Simulation summary

formula  symmetry  system  functional  remark  result
MnCoF6  R-3  -  PBEsol  not the ground state  lowest optical phonon frequency at Γ (imaginary shown as negative) 103.9 cm⁻¹
manganese(II) telluride  No. 129  -  rVV10  not the ground state; doubtful  mean Fermi velocity ⟨vF⟩ 2.537 10⁵ m/s
Sb2B3N5  No. 119  at the lattice parameters of Al2B3N5  AM05  -  electronic density of states near the Fermi level (within about 0.2 eV) 0.095 states/eV per atom
Te2SeSO8  No. 8  -  PBEsol  -  calculated smallest direct gap 2.912 eV
C6Br4O6Ru2  No. 12  -  HSE06+D3  -  volume per atom 20.3 Å³/atom
Ba3In2P4  No. 15  -  r2SCAN  -  ΔHf -1.02 eV/atom
Zr4Nb5  No. 164  -  PET-MAD-S 1.6 (machine-learned potential)  doubtful: it relaxed to a cell whose proportions differ from the given one's by over 8%  stiffness matrix element C11 100.1 GPa; stiffness matrix element C12 85.84 GPa; stiffness matrix element C13 82.50 GPa; stiffness matrix element C33 125.0 GPa; stiffness matrix element C44 -20.07 GPa
WPt7  I4/mmm  -  r2SCAN  -  volume per atom 15.4 Å³/atom
Ca2Ag  No. 189  -  PBEsol  doubtful  electronic density of states near the Fermi level (within about 0.2 eV) 0.706 states/eV per atom
SnNS3  No. 148  uniaxially strained by -3.6% along [11-20]  HSE06  -  calculated energy gap 0.00 eV
VCrGaC  No. 156  P3m1 configuration, 33% heteroatomic pairs  r2SCAN  -  volume per atom 11.4 Å³/atom
Pb4CdS2Te3  No. 8  under 1 GPa pressure  PBEsol  -  calculated smallest direct gap 0.560 eV
C22H15Br2O6P  No. 1  -  rVV10  -  B0 14 GPa
wurtzite ZnS  P63mc  +3% biaxial strain in the (11-20) plane  PBEsol  -  lattice strain Δd/d0 of the (11-20) planes -2.239 %
Ba3Zn2Ge2  No. 71  -  PET-MAD-S 1.6 (machine-learned potential)  -  volume per atom 30.9 Å³/atom
Mo4N3  No. 139  -  N12  -  volume per atom 10.7 Å³/atom